Computed values

## RbYIn2I6 (space group R3)
r2SCAN results
cell parameter a: 8.637 Å
lattice parameter c: 22.42 Å
crystallographic density D<sub>x</sub>: 4.008 g/cm^3
mean distance to the closest neighbouring atom: 3.179 Å
average distance d<sub>avg</sub> from In to the 6 nearest atoms: 3.491 Å

## GdNbO4 (space group I41/a), (101) surface, 4.7 Å film
HISS results
magnetic moment: 1.17 Bohr magnetons per atom